First-principles data

With r2SCAN, we obtain for Lu<sub>2</sub>Hf<sub>2</sub>O<sub>5</sub>Se<sub>2</sub> (I4/mmm) (constrained to the La<sub>2</sub>Hf<sub>2</sub>O<sub>5</sub>Se<sub>2</sub> lattice) a low-frequency dielectric constant of 35.6.
With r2SCAN, we obtain for beta-Ag<sub>2</sub>Se a bulk modulus B of 66 GPa.
With WC, we obtain for MoPt<sub>3</sub> (I4/mmm) a density of states within about 0.2 eV of the Fermi energy of 0.773 states/eV per atom and a mean Fermi velocity ⟨v<sub>F</sub>⟩ of 4.311 10⁵ m/s.
Calculations on Cs2LiAuF6 (I4/mmm) with r2SCAN yield a low-frequency dielectric constant of 11.3.
With optB88-vdW, we obtain for 211 MAX phase Hf<sub>2</sub>AlC a density of states within about 0.2 eV of the Fermi energy of 0.302 states/eV per atom.
With MACE-MPA-0 (machine-learned potential), we obtain for ordered Hg<sub>0.25</sub>Cd<sub>0.75</sub>S<sub>0.25</sub>Te<sub>0.75</sub> (Amm2) a maximum phonon frequency at Γ (simulation cell) of 225.4 cm^-1.
Calculations on Sr<sub>2</sub>PdAgN (P4/mmm) with r2SCAN yield a density of states within about 0.2 eV of the Fermi energy of 0.488 states/eV per atom, an ab-plane unscreened plasma frequency of 2.387 eV, a bare c-axis plasma frequency ω<sub>p</sub>,c of 4.518 eV, a ⟨ρλ⟩ (orientational average) of 21.96 10⁻¹⁶ Ω m², an ab-plane ρ × λ of 41.58 10⁻¹⁶ Ω m² and an out-of-plane (c-axis) ρλ product of 11.30 10⁻¹⁶ Ω m².
Calculations on ordered Cs<sub>0.5</sub>Rb<sub>0.5</sub>SbF<sub>4</sub> (C2) with TASK (remark: doubtful) yield a hole effective mass (harmonic mean over directions) of 7.401 m_0.
Calculations on Mn<sub>2</sub>PtGe (P4/mmm) ([100] axis strained uniaxially by -2.4%) with SevenNet-0 (machine-learned potential) yield an E<sub>strain</sub> of 1.831 meV/atom and an applied uniaxial stress (σ > 0 for tension) of -1.613 GPa.
Calculations on ordered YSc<sub>0.5</sub>Al<sub>0.5</sub>N<sub>2</sub> (Pmmm) with SCAN+rVV10 (remark: doubtful: it includes the strain energy of another functional's geometry) yield a formation energy per atom of -1.71 eV per atom.
Calculations on TiMoSi2C4 (P3m1) (at 12 GPa) with r2SCAN yield a min. optical phonon freq. at Γ (imag. as negative) of 103.6 cm^-1.
Calculations on InGa<sub>3</sub>Al<sub>2</sub>N<sub>6</sub> (Pmm2) with TASK yield a calculated lowest direct band-gap energy E<sub>dir</sub> of 2.487 eV.